{"formula": "C54 TiSi2", "sg": "Fddd", "observed": "shear modulus = 115 GPa, Young's modulus = 264 GPa (293 K)", "xc": "DFT (PBEsol)", "shear modulus [GPa]": 121, "elastic modulus [GPa]": 288}
{"formula": "Sc2TiIr5B2", "sg": "P4/mbm", "xc": "r2SCAN+rVV10", "shear modulus [GPa]": 139, "elastic modulus [GPa]": 354}